Simulation summary

We ran MACE-MPA-0 (machine-learned potential) on Pb2ZnPtO6 [R3, No. 146] (R3 configuration, 47% heteroatomic pairs) and found that its relative energy taking the R3 atomic ordering with 68% unlike-species pairs as zero is -0.784 meV atom⁻¹.